Task: estimate the r²SCAN result for monoclinic ordered ScSn0.5Ge0.5 (P21/m).
Answer: plasma frequency ωp 3.52 eV, root-mean-square Fermi velocity 4.65 ×10⁵ m/s, resistivity–mean free path product (ρλ) 19.0 ×10⁻¹⁶ Ω m², minimum plasma frequency 2.00 eV, ωp,max 5.21 eV and best-axis ρλ 8.64 ×10⁻¹⁶ Ω m²

Task: estimate the r²SCAN result for monoclinic Sc4PdPt5 intermetallic (C2/m).
Answer: number of 3d electrons per scandium atom in filled states 1.7, Sc 3d-band center vs. EF (occupied states) -2.77 eV, number of 4d electrons per palladium atom in filled states 9.3, Pd 4d-band center vs. EF (occupied states) -3.08 eV, number of 5d electrons per platinum atom in filled states 9.0 and Pt 5d-band center vs. EF (occupied states) -3.50 eV

Task: estimate the r²SCAN result for Sc4MgAl3 (P4/mmm).
Answer: mean Bader effective charge QB of Sc 1.24 e, mean Bader effective charge QB of Mg 1.17 e and mean Bader effective charge QB of Al -2.04 e

Q: What does r²SCAN give for tetragonal Cu5SiSb (P4/mmm)?
A: The E_form is 0.0 eV/atom.

Q: What does r²SCAN+rVV10 give for C34H30N4S2 (P-1)?
A: The calculated energy gap is 0.3 eV.

Q: What does r²SCAN+rVV10 give for C4H18B10N2 (C2/c)?
A: The number of 2p electrons per carbon atom in filled states is 2.7, the barycentre of the filled part of the C 2p band referenced to the valence band edge Ev is -6.77 eV, the number of 1s electrons per hydrogen atom in filled states is 0.8, the barycentre of the filled part of the H 1s band referenced to the valence band edge Ev is -4.90 eV, the number of 2p electrons per boron atom in filled states is 2.4 and the barycentre of the filled part of the B 2p band referenced to the valence band edge Ev is -4.09 eV.

Q: What does r²SCAN give for Lu2HfIr3 (P4/mmm)?
A: The Lu 5d PDOS at EF (states/eV/Lu atom) is 0.17, the Lu 4f PDOS at EF (states/eV/Lu atom) is 0.002, the Hf 5d PDOS at EF (states/eV/Hf atom) is 0.33 and the Ir 5d PDOS at EF (states/eV/Ir atom) is 0.37.

Task: estimate the r²SCAN+rVV10 result for triclinic C22H34I6N2Pd2 (P-1).
Answer: number of 2p electrons per nitrogen atom in filled states 2.5, barycentre of the filled part of the N 2p band referenced to the valence band edge Ev -6.72 eV, number of 1s electrons per hydrogen atom in filled states 0.7, barycentre of the filled part of the H 1s band referenced to the valence band edge Ev -5.68 eV, number of 4d electrons per palladium atom in filled states 9.2 and barycentre of the filled part of the Pd 4d band referenced to the valence band edge Ev -1.78 eV